Simulation summary

1. Al4GeO8 [P-4m2, #115], temperature: 300: r2SCAN meta-GGA lattice thermal conductivity in its best direction at 300 K by the Boltzmann equation in r2SCAN 33.50 W/(m K), mean lattice thermal conductivity with one isotope of each element at 300 K by the Boltzmann equation in r2SCAN 33.67 W/(m K), share of the heat-carrying phonons' scattering that is by four-phonon collisions at 300 K by the Boltzmann equation in r2SCAN 1.8 %, free path beyond which half of the heat is carried at 300 K by the Boltzmann equation in r2SCAN 130.0 nm, lattice thermal conductivity along a at 300 K by the Boltzmann equation in r2SCAN 33.50 W/(m K), lattice thermal conductivity along b at 300 K by the Boltzmann equation in r2SCAN 33.50 W/(m K)
2. Sn3Ge4Si [R3m, #160]: r2SCAN+rVV10 formation energy 0.07 eV/atom
3. Nb2ON2F [P-1, #2]: r2SCAN meta-GGA states at Fermi level 0.293 per eV per atom
4. LiCu4B10C10N10I5 [P1]: r2SCAN+rVV10 net magnetic moment 0.00 μB/atom
5. Sc2VMoC4 [R-3m, #166]: r2SCAN meta-GGA formation energy -0.51 eV/atom
6. LiW2O4IBr4 [P-1, #2]: r2SCAN+rVV10 bulk modulus 21 GPa
7. Ge5P6 [C2/m]: HSE06 hybrid DFT formation energy 0.01 eV/atom
8. RbCdAsTe3 [Pmn21, #31]: r2SCAN meta-GGA volume 39.9 Å³/atom